MnAuLi (I4mm, No. 107), parallel spins by N12 -> magnetization M 1.28 μB/atom
SrBaHfVO6 (F-43m, No. 216), ferromagnetic order by DFT (LDA) -> magnetization M 0.09 μB/atom
Co4Pd4Ni (I4/mmm) by mBEEF -> magnetization M 1.07 μB/atom
HfV2CrN4 (Cmmm, No. 65), at the lattice parameters of TiV2CrN4 by MS-B86bl -> magnetization M 0.62 μB/atom
Mg2MnN3 (P-1, No. 2), -3% axial strain along [001] at fixed cross-section by DFT-r2SCAN -> magnetization M 0.00 μB/atom
ZrCrSe4 (P2/m) by rev-vdW-DF2 -> magnetization M 0.37 μB/atom
Ag5Mn2Sb (I4mm) by DFT-HSE06 -> magnetization M 0.00 μB/atom
RbCuFeTe2 (I-4m2, No. 119) by DFT-PBEsol (remark: not the ground state) -> magnetization M 0.71 μB/atom
RhCo6 (C2/m) by DFT-PBEsol -> magnetization M 1.49 μB/atom
Ir2CoPt (P4mm, No. 99), 90-degree spiral spin configuration by DFT-PBEsol -> magnetization M 0.00 μB/atom
Eu2Au4GaGe3 (P-4m2, No. 115) by DFT-r2SCAN -> magnetization M 1.37 μB/atom
Mn5RuFe4 (P4/mmm, No. 123) by DFT (LDA) -> magnetization M 1.45 μB/atom
Co6Sn5Al (Cmmm, No. 65) by DFT-r2SCAN -> magnetization M 0.44 μB/atom
KUF6 (R-3, No. 148) by LDA+U -> magnetization M 0.12 μB/atom
Sc5Co4In (P4/mmm, No. 123) by DFT-HSE06 -> magnetization M 0.19 μB/atom
Rb3CrTe4 (I-43m, No. 217), -1% biaxial strain parallel to (001) by HSE12s -> magnetization M 0.12 μB/atom